Simulation summary

In the lab, GaP (F-43m) shows a static permittivity of 11.1 (zincblende, 300 K). Calculations on cubic gallium(III) phosphide with DFT-PBEsol yield an εs of 12.7.

With PBE+D3(BJ), we obtain for zirconium(IV) chloride (#13) (+1.5% isotropic strain within the (010) plane) an εs of 6.0.